DFT results

Compound; Space group; System; Theory; Result
orthorhombic Ta₁₀Ge₃Si₃; Fmm2; +2.4% uniaxial strain along [100], other dimensions held; PBE; "near-Fermi-level density of states (DOS, window half-width ≈ 0.4 eV) 0.386 states/eV per atom; strain-induced change in total energy 9.678 meV atom⁻¹; uniaxial stress (tension positive) 7.926 GPa"
CrHf4NbN6; P-3m1; +1.2% uniaxial strain along [0001]; PBEsol; "near-Fermi-level density of states (DOS, window half-width ≈ 0.4 eV) 0.316 states/eV per atom; electron spin polarization in an energy window around EF -7.40 %; largest local spin magnetic moment μ_spin 1.905 Bohr magnetons; uniaxial stress (tension positive) 3.365 GPa"